AuSnSb2 in Cmmm, at 0.5 GPa / r2SCAN (remark: doubtful) / density of states N(E) averaged over approximately EF ± 0.2 eV: 0.430 states/eV per atom
ZrHfAlC in P-3m1, #164, in the unit cell of ZrNbAlC / HSE06 / calculated energy band gap: 0.00 eV
CuO in P4_2/mmc, #131 / BEEF-vdW / density of states N(E) averaged over approximately EF ± 0.2 eV: 0.568 states/eV per atom / average band velocity magnitude at EF: 2.875 10⁵ m/s / orientationally averaged unscreened plasma frequency: 3.478 eV / bare in-plane plasma frequency ωp,ab: 2.902 eV / c-axis unscreened plasma energy: 4.410 eV / bulk resistivity × MFP, directional mean: 12.95 10⁻¹⁶ Ω m²
Hf2ZnN in P6_3/mmc, #194, under 4.5 GPa / PBEsol / lowest Γ-point phonon frequency excluding acoustic modes (imaginary reported as negative): 49.79 cm-1
Ga5AlAs2Sb4 in P3m1, #156 / HSE06 / Debye temperature ΘD from the average sound velocity: 292.9 K
MgLaNi2Ge2 in P-3m1 / PBEsol / resistivity ρ at 300 K: 49.1 μΩ·cm
EuZn2GaSi in I4mm, #107 / PET-OMat-S (machine-learned potential) / lowest Γ-point phonon frequency excluding acoustic modes (imaginary reported as negative): 67.69 cm-1
MoCo2NiAl2 in I4mm, #107 / LDA / net spin moment: 0.00 μB per atom
Pt3ZnGa2 in P4/mmm, #123 / PBEsol / lowest Γ-point phonon frequency excluding acoustic modes (imaginary reported as negative): 42.39 cm-1
Pb2TiNbO6 in P4/mmm, -1% biaxial strain in the (001) plane / r2SCAN / lowest Γ-point phonon frequency excluding acoustic modes (imaginary reported as negative): -36.35 cm-1
Co2NiCu3Sn6 in R-3, #148 / HISS / calculated energy band gap: 0.00 eV
Rh2CdIn3 in Fmmm / PBEsol / atomic volume: 20.6 Å³ per atom